When Dy5Ru2Te2 (space group Cmcm) is calculated with HSE06 hybrid DFT (remark: 4f levels left out), the theoretical band gap is 0.00 eV. We ran r2SCAN meta-GGA on CoNi₆Al (space group No. 225) and found that its magnetization M is 0.67 μB/atom. When HgZnS₂ (space group No. 160) is calculated with r2SCAN meta-GGA, the density ρ is 6.06 g/cc, the decomposition energy ΔEd (compound minus competing phases) is 53 meV per atom and the atomisation energy per atom is 2.52 eV per atom. We ran r²SCAN+U on the Fe₂O(SO₄)₂ (021) surface (space group No. 64) and found that its γ_surf is 0.66 J m⁻². When Ti₂Nb₃B₆ (space group No. 65) is calculated with DFT (PBEsol), the line resistivity at 8 nm linewidth and 300 K (square cross-section) is 25.5 uOhm cm. When K₂S₃ (space group No. 36) is calculated with r2SCAN meta-GGA, the formation energy per atom is -0.95 eV per atom. Experimentally, it has a formation enthalpy of -474 kJ/mol (orthorhombic). We ran r²SCAN+rVV10 on HgCd₄Te₅ (space group No. 82) (temperature: 300) and found that its lattice thermal conductivity κL in the c direction at 300 K from the phonon BTE with the r2SCAN functional is 1.31 W/(m·K). When chalcopyrite MgSiAs₂ is calculated with derived from AMSET without the carriers' screening of phonons (r²SCAN's bands fitted to HSE06's, with spin-orbit coupling), and from the phonons' Boltzmann equation (r²SCAN+rVV10), the dimensionless figure of merit at 600 K, optimised over electron concentration, with the phonon thermal conductivity scaled from 300 K is 0.096.